Computed values

Within r2SCAN+rVV10 with PBEsol's Born charges and ε∞, Ruddlesden-Popper Sr4Ti3O10 with 1 La for Sr and 1 Sc for Ti in 2 formula units (lowest arrangement found, stress-free, space group P1, the ideal Ruddlesden-Popper cell's axes a ≤ b, single domain at 0 K and fixed strain) (remark: this method missed its lab check; the Ruddlesden-Popper cell can't hold tilts that may lower it; the cell is polar, so this may be a frozen ferroelectric's response) is found to have a lowest principal static permittivity of 30.2, a middle principal static permittivity of 105 and a highest principal static permittivity of 136.
an interstitial H atom in amorphous InGaSnZnO of composition In:Ga:Sn:Zn = 2:1:1:2 (realization no. 6 of the 145-atom cell) was studied in r2SCAN meta-GGA (remark: a learned potential made the glass; not checked against measurements; the RPA puts such levels lower in energy; the trap may ionise in a larger cell), where its transition level below conduction band (+1/-1, between each charge's most stable site) equals -1.08 eV.